DFT results

At the PBEsol level, Ta2Mo2WCrN6 (Cm, no. 8) shows a DOS within ~0.4 eV of E_F of 0.424 states/eV per atom and a ΔE_mix vs. C2/m Ta2Mo3CrN6 and C2/m Ta2W3CrN6 of 0.500 meV per atom.
According to r2SCAN, a neutral La monovacancy in La3Y3ScSe8 (R-3m, no. 166) (30-atom supercell) has a DOS within ~0.4 eV of E_F of 0.429 states/eV per atom.
According to r²SCAN+D3(BJ), SrAuZn (Pnma) has a DOS within ~0.4 eV of E_F of 0.550 states/eV per atom.
At the PBEsol level, Hg at the Ga position in L12 Fe3Ga (doped with 25% mercury) shows a DOS within ~0.4 eV of E_F of 0.746 states/eV per atom, an electron spin polarization in an energy window around E_F of -22.74 %, a total spin moment per cell of 28.04 μ_B and a maximum local spin moment of 2.397 μ_B.
According to HSE03, L12 VIr3 has a DOS within ~0.4 eV of E_F of 0.400 states/eV per atom.
According to PBEsol, a neutral B interstitial in Ca3Pd2 (P4/mbm) (30-atom cell) has a DOS within ~0.4 eV of E_F of 0.488 states/eV per atom.
According to PBEsol, ZrMnPt2 (I4/mmm, no. 139) has a DOS within ~0.4 eV of E_F of 0.680 states/eV per atom, an electron spin polarization in an energy window around E_F of -45.16 % and a maximum local spin moment of 3.381 μ_B.
According to HISS, La at the Ba position in Ba2Mg6In (C2/m, no. 12) (substituted fraction x = 1/8) has a DOS within ~0.4 eV of E_F of 0.498 states/eV per atom.
According to HSEsol, Sr2ZnGa4Ge3 (P-4m2, no. 115) has a DOS within ~0.4 eV of E_F of 0.244 states/eV per atom.
At the r²SCAN+SOC level, a neutral Au monovacancy (next to 6 In and 3 Y) in YAuIn (P31m, no. 157) (27-atom supercell) shows a DOS within ~0.4 eV of E_F of 0.433 states/eV per atom.
At the HSE12s level, a neutral W-on-Nb antisite in NbW2 (P-3m1) (36-atom cell) shows a DOS within ~0.4 eV of E_F of 0.402 states/eV per atom.
According to r2SCAN, Al at the Ga position (12-fold site) in Tb4PtGa12 (Im-3m, no. 229) (substituted fraction x = 1/24) (remark: doubtful: the cells may be in different spin or electronic states, so their differences needn't come from the stated change) has a DOS within ~0.4 eV of E_F of 0.454 states/eV per atom, an electron spin polarization in an energy window around E_F of -57.50 %, a total spin moment per cell of 47.75 μ_B and a maximum local spin moment of 5.849 μ_B.
According to HSEsol, Co substituting for Fe in HfFeAl5 (P4/mmm) (1 in 4) has a DOS within ~0.4 eV of E_F of 0.273 states/eV per atom.
At the HSE06 level, SnSi4C2Ge3 (Cm) shows a DOS within ~0.4 eV of E_F of 0.112 states/eV per atom.
At the SCAN level, Al at the Sn position (site 2 of 3) in Sn3SbBi3 (P-1, no. 2) (doped with 8.33% aluminum) shows a DOS within ~0.4 eV of E_F of 0.507 states/eV per atom.
At the r²SCAN+D3(BJ)+SOC level, a neutral Ti-on-Zr antisite (site 1 of 2) in Zr3Ti3Au2 (Pmm2) (32-atom cell) shows a DOS within ~0.4 eV of E_F of 1.005 states/eV per atom.